r2SCAN+rVV10 run on GeO₂ (amorphous), reaction Ge-O + CH3OH → Ge-OCH3 + H-O of one molecule with one Ge-O bond, reaction product at one 1.77 Å bond chosen for a low-energy saddle point, where the attacked Ge had 4 O neighbours and the leaving O had 2 Ge, its other bond lying at 124° to this one (remark: a learned potential made the glass) finished: Ge–O distance for the scissile bond (attacked to departing atom) = 3.27 Å, d(Ge–O) between the attacked atom and the O from the molecule = 1.77 Å, distance between the O of the molecule and the transferred H = 1.68 Å, O···H distance (leaving atom to transferred atom) = 0.99 Å